Compound, Space group, System, Theory, Shortest distance from Rh to the nearest Rh [Å], Shortest distance from Rh to the nearest Ru [Å], Shortest distance from Rh to the nearest Al [Å], Shortest distance from Ru to the nearest Ru [Å], Shortest distance from Ru to the nearest Al [Å], Shortest distance from Al to the nearest Al [Å]
RuAl, Pm-3m, "randomly placed Rh atoms on Ru sites, 6.1 per 100 lattice sites, or 12% of the Ru sites", PBEsol, 2.95, 2.96, 2.57, 2.96, 2.56, 2.93